{"formula": "BeGaAlSiN4 (103) surface", "sg": "I-4, tetragonal", "xc": "DFT-r2SCAN", "remark": "may be polar", "surface energy σ [J/m2]": 3.01}
{"formula": "Sc3Hg2C2 (0001) surface", "sg": "R-3m, rhombohedral", "xc": "DFT-r2SCAN", "surface energy σ [J/m2]": 0.52}
{"formula": "TiTa3Si2 (111) surface", "sg": "Cmmm, orthorhombic", "xc": "DFT-r2SCAN", "surface energy σ [J/m2]": 2.60}
{"formula": "Cr3Mo2O12 (001) surface", "sg": "Pbcn, orthorhombic", "xc": "DFT-r2SCAN", "surface energy σ [J/m2]": 0.72}
{"formula": "TaNi5Be2", "sg": "P4/mmm", "case": "(111) surface, no spin", "xc": "DFT-r2SCAN", "surface energy σ [J/m2]": 2.47}
{"formula": "BaSb2Te4 (131) surface", "sg": "Cmcm, orthorhombic", "xc": "r²SCAN+rVV10", "surface energy σ [J/m2]": 0.33}
{"formula": "L21 AgAuZn2 (100) surface", "xc": "DFT-r2SCAN", "surface energy σ [J/m2]": 1.01}
{"formula": "Hf3TaO6 (110) surface", "sg": "Cmm2, orthorhombic", "xc": "DFT-r2SCAN", "surface energy σ [J/m2]": 1.69}